Calculated properties

Calculations on Cu₂SeSO₈ (Amm2, #38) with GGA-PBEsol yield a largest on-site spin moment of 0.641 Bohr magnetons.